DFT results

HISS run on W_Ga with added H near the a-HfO2/a-InGaZnO4 interface, 1.4 Å into the amorphous InGaZnO4 from interface 1 (remark: one site in one model; shallow levels aren't counted; includes a wider rearrangement of the stack) finished: stable charge across the gap of amorphous InGaZnO4 = 4 e
HSE06 run on near-interface oxygen vacancy in a-SiO2/a-InGaZnO4, structural model 2, 6.6 Å into the amorphous InGaZnO4 from interface 1 (remark: one site in one model; shallow levels aren't counted; the defect moves or rebonds away from this site; a lower structure may be missing) finished: stable charge across the gap of amorphous InGaZnO4 = 2 e